Simulation summary

crystal & space group & method & result \\
\hline
cubic Ta$_2$ReRh & Fm$\bar{3}$m, cubic & LDA & density 17.41 g/cm³; energy above competing phases 150 meV/atom; states at Fermi level 1.06 per eV per atom \\
orthorhombic NaCoPtO$_4$ & Imma, orthorhombic & r2SCAN & density 7.24 g/cm³; energy above competing phases 3 meV/atom; cohesive energy 4.47 eV/atom \\